First-principles data

At the PET-OMAD-S (machine-learned potential) level, the (010) surface of Ag2ZnIn2S5 [Cm] (6.0 Å film) shows a surface energy of 0.5 J/m^2.

According to AM05, Cs3K2LiBi2 [R-3m] (remark: doubtful: it includes the strain energy of another functional's geometry) has a heat of formation of -0.4 eV per atom.

At the PET-MAD-S 1.6 (machine-learned potential) level, Ba3SrTa4Ir4 [I4mm] shows a V/N of 28 Å3/atom.

At the LAK level, a neutral vacant Os site (VOs) in NbOsSb [F-43m] (supercell size: 24 atoms) (remark: doubtful: the moment doesn't fit the electron count, so bands are partly filled on this k-mesh) shows a total magnetic moment per cell of 1.695 μB and a largest on-site spin moment of 0.353 μB.

At the r2SCAN meta-GGA level, the (11-20) surface of Sc4Pt2CuZn [R-3m] (6.9 Å film) shows a surface energy of 1.4 J/m^2.

According to vdW-DF-cx, a thin (010)-oriented layer of SrLa5Ag6 (~8 Å slab cut parallel to {110} of the cubic parent structure, with Cu occupying the outermost Ag sites) has a work function of 2.3 eV.

According to DFT-LDA, neutral Te on the Ca site (TeCa) in CaAg2TeSe4 [Imma] (supercell size: 32 atoms) has a density of electronic states g(E) within roughly 0.4 eV on either side of the Fermi level of 0.289 states/eV per atom.

According to DFT-LDA, Pt3Ni2CuAl6 [P2/m] has a density of electronic states g(E) within roughly 0.4 eV on either side of the Fermi level of 0.343 states/eV per atom.

At the DFT (PBEsol) level, the (101) surface of Ba4Sr4Ca5 [I4/m] (11.0 Å film) shows a work function of 2.6 eV.

At the DFT (PBEsol) level, substitutional Ca on the Na site (CaNa) in Fr2NaRhF6 [Fm-3m] (1 out of 4) shows a total magnetic moment per cell of 1 μB and a largest on-site spin moment of 0.239 μB.

At the MS0 level, MgLa2Pt2Al3 [Cm] shows a calculated band-gap energy of 0.0 eV.

According to r2SCAN meta-GGA, a neutral Si-on-B antisite in T2-Ta5B2Si [I4/mcm] (32-atom cell) has a mean radial displacement of the defect's first coordination shell (positive outward) of 0.069 Å and a maximum host-atom displacement of 0.093 Å.

According to SevenNet-0+D3(BJ) (machine-learned potential), substitutional I on the Te site (ITe) (site 1 of 5) in MgCd2ZnTe4 [C2] (1 out of 16) has a substitutional energy of -0.5 eV.

At the r²SCAN+SOC level, Al substituting for Zn (site 1 of 3) in Sr2Pd3CuZn4 [P-4m2] (25% Al) shows a density of electronic states g(E) within roughly 0.4 eV on either side of the Fermi level of 0.397 states/eV per atom.

At the r2SCAN meta-GGA level, the (001) surface of Sc2Ti2CBi2 [I4/mmm] (14.9 Å film) shows a mean NN distance of 2.420 Å, a slab thickness between the outermost nuclei of 12.14 Å and a shortest interatomic distance d_min of 2.136 Å.

At the HSE03 level, RuWO5(100) [Pmma] (3.8 Å thick) (remark: doubtful) shows a density of electronic states g(E) within roughly 0.2 eV on either side of the Fermi level of 0.367 states/eV per atom.

At the HISS level, a 2D sheet of LiH2N [C2/c] (1L) shows a CBM depth below vacuum of 1.0 eV.

At the PBEsol+SOC level, Sr2PdSn3 [Fmmm] shows a density of electronic states g(E) within roughly 0.4 eV on either side of the Fermi level of 0.453 states/eV per atom.

At the r²SCAN+SOC level, Ga substituting for In in Y4InS2 [P21/m] (1 in 4) (remark: doubtful: it includes the strain energy of another functional's geometry) shows a substitutional energy of 0.0 eV.

According to HSE06 hybrid DFT, cubic BaF2(110) (8.7 Å thick) has a surface energy of 0.4 J/m^2. In the lab, BaF2 (Fm-3m) shows a surface energy of 0.28 J/m² (experimental).

At the SevenNet-l3i5 (machine-learned potential) level, rutile-type PdF2(001) [P42/mnm] (5.2 Å thick) shows a surface energy of 0.5 J/m^2.

At the rVV10 level, Hf2Zr2S5Se3 [P3m1] shows a calculated largest energy gap near the Fermi level of 0.570 eV and a calculated E_gap (HOMO-LUMO) of 0.570 eV.

According to HSE06 hybrid DFT, the (11-20) surface of Ba2Pt2Al [R-3m] (8.7 Å film) (remark: doubtful: it includes the strain energy of another functional's geometry) has a surface energy of 0.6 J/m^2.

According to DFT (PBEsol), a neutral Hf vacancy in HfRhNi2 [P4/mmm] (32-atom cell) has a density of electronic states g(E) within roughly 0.4 eV on either side of the Fermi level of 1.074 states/eV per atom, a spin polarisation of the electronic states near the Fermi level of -14.20 %, a total magnetic moment per cell of 3.914 μB and a largest on-site spin moment of 0.284 μB.